First-principles data

Q: What does r2SCAN give for neutral V_Na (site 1 of 2) in K2Na3AuO4 (C2/m) (30-atom cell)?
A: The avg. 1NN radial relaxation around the defect (+ outward, − inward) is 0.146 Å and the maximum host-atom displacement is 0.215 Å.

Task: estimate the r2SCAN result for a neutral Na vacancy (site 1 of 3) in Na2SO3 (P-3) (36-atom cell).
Answer: avg. 1NN radial relaxation around the defect (+ outward, − inward) 0.100 Å and maximum host-atom displacement 0.227 Å

Task: estimate the r2SCAN result for a neutral Mg-on-Zn antisite (site 2 of 3) in MgCd2Zn3S6 (P3m1) (48-atom cell).
Answer: avg. 1NN radial relaxation around the defect (+ outward, − inward) 0.072 Å and maximum host-atom displacement 0.077 Å

Task: estimate the r2SCAN result for neutral v_V in TiNbV (P4/nmm) (24-atom cell).
Answer: avg. 1NN radial relaxation around the defect (+ outward, − inward) -0.044 Å and maximum host-atom displacement 0.144 Å

Task: estimate the PBEsol result for neutral V_Gd in GdSF (P4/nmm) (24-atom cell).
Answer: avg. 1NN radial relaxation around the defect (+ outward, − inward) 0.181 Å and maximum host-atom displacement 0.183 Å

Q: What does r2SCAN give for a neutral Sc vacancy in ScNbCo4 (F-43m) (24-atom cell)?
A: The avg. 1NN radial relaxation around the defect (+ outward, − inward) is -0.084 Å and the maximum host-atom displacement is 0.316 Å.

Q: What does r2SCAN give for neutral Hf_Al (site 2 of 2) in Sr3Al2Hf3O12 (R3) (40-atom cell)?
A: The avg. 1NN radial relaxation around the defect (+ outward, − inward) is 0.114 Å and the maximum host-atom displacement is 0.162 Å.

Q: What does r2SCAN give for neutral Pd_Hf in HfFe4Pd (F-43m) (24-atom cell)?
A: The avg. 1NN radial relaxation around the defect (+ outward, − inward) is -0.017 Å and the maximum host-atom displacement is 0.022 Å.

Task: estimate the r2SCAN result for neutral V_Ru (12-fold site) in Ru2Si (C2/m) (36-atom cell).
Answer: avg. 1NN radial relaxation around the defect (+ outward, − inward) 0.009 Å and maximum host-atom displacement 0.112 Å

Task: estimate the r2SCAN result for a neutral N vacancy (site 1 of 2) in TaWN (P31m) (27-atom cell).
Answer: avg. 1NN radial relaxation around the defect (+ outward, − inward) -0.036 Å and maximum host-atom displacement 0.098 Å

Task: estimate the r2SCAN result for neutral Pd_Co in Co3PdNi3 (R3) (28-atom cell).
Answer: avg. 1NN radial relaxation around the defect (+ outward, − inward) 0.047 Å and maximum host-atom displacement 0.079 Å

Task: estimate the PBEsol result for neutral v_P in LaVNiP2 (I-4m2) (25-atom cell).
Answer: avg. 1NN radial relaxation around the defect (+ outward, − inward) -0.103 Å and maximum host-atom displacement 0.336 Å

Q: What does HSE06 give for neutral V_N in HgZnC4N4Se4 (P1) (28-atom cell)?
A: The avg. 1NN radial relaxation around the defect (+ outward, − inward) is -0.768 Å and the maximum host-atom displacement is 0.881 Å.

Q: What does r2SCAN give for a neutral Sb-on-Cu antisite in Ni8CuSn2Sb (Cm) (48-atom cell)?
A: The avg. 1NN radial relaxation around the defect (+ outward, − inward) is 0.070 Å and the maximum host-atom displacement is 0.271 Å.

Task: estimate the r2SCAN result for neutral V_I (site 1 of 3) in TlIn4I5 (Immm) (30-atom cell).
Answer: avg. 1NN radial relaxation around the defect (+ outward, − inward) -0.300 Å and maximum host-atom displacement 0.303 Å

Q: What does r2SCAN give for neutral V_Nb (site 1 of 5) in Nb12PtSn3 (Pmmm) (32-atom cell)?
A: The avg. 1NN radial relaxation around the defect (+ outward, − inward) is -0.019 Å and the maximum host-atom displacement is 0.142 Å.

Task: estimate the PBEsol result for a neutral Ga vacancy (site 1 of 3) in Ga6PAs5 (P-4m2) (24-atom cell).
Answer: avg. 1NN radial relaxation around the defect (+ outward, − inward) -0.234 Å and maximum host-atom displacement 0.247 Å

Q: What does r2SCAN give for neutral V_Ca (8-fold site) in CaGe2 (P-3m1) (36-atom cell)?
A: The avg. 1NN radial relaxation around the defect (+ outward, − inward) is -0.022 Å and the maximum host-atom displacement is 0.096 Å.

Q: What does r2SCAN give for neutral V_In in Ni9InSn2 (P4/mmm) (48-atom cell)?
A: The avg. 1NN radial relaxation around the defect (+ outward, − inward) is -0.117 Å and the maximum host-atom displacement is 0.123 Å.

Q: What does r2SCAN give for neutral V_Ag (14-fold site) in Mg2Sc3Ag3 (C2/m) (32-atom cell)?
A: The avg. 1NN radial relaxation around the defect (+ outward, − inward) is -0.026 Å and the maximum host-atom displacement is 0.093 Å.

Q: What does r2SCAN give for neutral V_N (site 3 of 3) in Sc5AlN6 (P-3m1) (48-atom cell)?
A: The avg. 1NN radial relaxation around the defect (+ outward, − inward) is 0.064 Å and the maximum host-atom displacement is 0.068 Å.

Q: What does r2SCAN give for neutral V_Se (site 1 of 4) in ordered Cd0.75Zn0.25Se (Pm) (32-atom cell)?
A: The avg. 1NN radial relaxation around the defect (+ outward, − inward) is -0.289 Å and the maximum host-atom displacement is 0.743 Å.

Q: What does r2SCAN give for neutral V_O (site 1 of 2) in Mg5NiO6 (C2/m) (36-atom cell)?
A: The avg. 1NN radial relaxation around the defect (+ outward, − inward) is -0.005 Å and the maximum host-atom displacement is 0.210 Å.

Q: What does r2SCAN give for neutral V_Ta (site 3 of 3) in Ta3Mo2Cr3N4 (P4mm) (48-atom cell) (remark: doubtful)?
A: The avg. 1NN radial relaxation around the defect (+ outward, − inward) is 0.062 Å and the maximum host-atom displacement is 0.131 Å.